First-principles data

- orthorhombic Fe3B (Pnma): r²SCAN maximum local magnetic moment 2.68 Bohr magnetons, magnetization 2.11 T, FM stabilisation energy against the most favourable competing order 219 meV per magnetic atom [expt.: Fe3B (phase not stated): saturation magnetisation = 1.608 T]
- Ce2PtGa (Amm2, #38): r²SCAN maximum local magnetic moment 0.97 Bohr magnetons, magnetization 0.00 T, Fermi-level spin polarization magnitude 0.00 %, FM stabilisation energy against the most favourable competing order -5 meV per magnetic atom
- Ba2V3O9 (P21, #4): r²SCAN maximum local magnetic moment 0.69 Bohr magnetons, magnetization 0.00 T, FM stabilisation energy against the most favourable competing order -4 meV per magnetic atom
- Zn3Mn9O16 (P-4m2): r2SCAN+rVV10 (remark: the magnetic order is undecided) maximum local magnetic moment 3.89 Bohr magnetons, magnetization 0.19 T, FM stabilisation energy against the most favourable competing order -77 meV per magnetic atom